Al2 Ta1 Ti1 [Pmmm, No. 47], Mo<sub>Ta</sub>, 1 in 8 by PBEsol => density of states N(E) averaged over approximately E<sub>F</sub> ± 0.4 eV 0.650 states/eV per atom
B1 Ga1 Sb2 [R3m, No. 160], Ge<sub>Sb</sub> (next to 1 B and 3 Ga), 12.5% Ge by r2SCAN (remark: doubtful) => density of states N(E) averaged over approximately E<sub>F</sub> ± 0.4 eV 0.117 states/eV per atom